Calculated properties

At the DFT-r2SCAN level, Zr5AuBi3 intermetallic (P6_3/mcm, #193) shows a mean interband ε2 from 800 to 2500 nm of 37.